bare Si(100), with buckled dimers (p(2×2)), band of the rock of CH3 bonded to Si (the 3rd highest in wavenumber of 3 such; one mode per cell) at the reacting site after the step SiMe3(NMe2) → SiMe3* + NMe2*, 1.2 nm² cell
functional: DFT (PBEsol)
remark: not checked against measurements; the product may have lower forms; rough, from few k-points
I_IR per cell (in-plane, x + y): 2.2 km/mol

α-cristobalite SiO2(101) surface with 4.9 single silanol groups per nm², band of the torsion of OH bonded to Si (mixed with the motion of the slab's own bonds; the highest in wavenumber of 3 such; one mode per cell) at the reacting site after the step Si-O-H* + HfCl4 → Si-O-HfCl3* + HCl (earlier: SiCl4 binds at O-H and loses Cl as HCl, then H2O replaces the grafted group's Cl with OH, releasing HCl (three times)), in-plane cell area of 1.6 nm²
functional: r2SCAN+rVV10
remark: not checked against measurements; the product may have lower forms; less sure, as it couples to atoms that were held
surface-normal component of the infrared intensity per cell: 26 km/mol

amorphous InGaZnO4 surface carrying 6.9 × 10¹⁴ OH/cm², band of the symmetric Si-H stretch of SiH2 bonded to two O (one mode per cell) at the reacting site after the step O-SiH3* + H2O → O-SiH2(OH)* + H2 (earlier: SiH3(NiPr2) binds at O-H and loses NiPr2 as HNiPr2), in-plane cell area of 1.2 nm²
functional: rev-vdW-DF2
remark: not checked against measurements; one small patch, and a learned potential made the glass; the product may have lower forms
surface-normal component of the infrared intensity per cell: 2.3 km/mol

hydroxylated α-Al2O3(0001), with 15.3 bridging OH per nm², band of the umbrella of CH3 bonded to Al (the higher in wavenumber of 2 such; 4 modes per cell) at the reacting site after the step O-SiMe3* + Al2Me6 → O-Al2Me5* + SiMe4 (earlier: SiMe3(NMe2) binds at O-H and loses NMe2 as HNMe2), 1.4 nm² cell
functional: rev-vdW-DF2
remark: not checked against measurements; the product may have lower forms
surface-normal component of the infrared intensity per cell: 43 km/mol

amorphous Si3N4 with surface NH2 (4.3 nm⁻²) and NH (4.3 nm⁻²), band of the symmetric N-H stretch of weakly hydrogen-bonded NH2 bonded to Hf and Si (mixed with the symmetric N-H stretch of weakly hydrogen-bonded NH2 bonded to Si; one mode per cell) at the reacting site after the step N-H* + HfCl4 → N-HfCl3* + HCl, in-plane cell area of 1.2 nm²
functional: rev-vdW-DF2
remark: not checked against measurements; one small patch, and a learned potential made the glass; the product may have lower forms
surface-normal component of the infrared intensity per cell: 1.1 km/mol

(-111) facet of monoclinic HfO2 hydroxylated to 2.3 terminal and 2.3 bridging OH sites per nm², band of the O-H stretch of OH bonded to two Hf (one mode per cell) at the reacting site after the step O-MoF5* + H2O → O-MoF4(OH)* + HF (earlier: MoF6 binds at O-H and loses F as HF), in-plane cell area of 1.3 nm²
functional: DFT (PBEsol)
remark: not checked against measurements; other bonds also changed, which the equation doesn't show; the product may have lower forms
surface-normal component of the infrared intensity per cell: 20 km/mol